When a Mo-on-Nb substitution (Mo_Nb) in BiNbLi₂O₆ (R3) (1 in 4) is calculated with DFT-PBE, the lattice parameter a is 5.423 angstrom, the unit-cell edge length c is 14.55 angstrom, the average distance from the dopant site to its 6 nearest neighbors is 1.962 angstrom and the volume change per atom is 0.460 %.
When PtZrSi₂ (Pmn2₁) is calculated with DFT-PBE, the formation energy is -0.71 eV per atom.
When a 2D form of As₂Se₃ is calculated with DFT-PBEsol, the lattice parameter a is 4.150 angstrom, the lattice constant b is 12.01 angstrom and the thickness d from the bottommost to the topmost atom is 2.931 angstrom.
We ran hybrid DFT (HSE06) on the (010) VNbO₅ surface (Cm) (5.6 Å film) and found that its calculated E_g (direct) is 3.348 eV.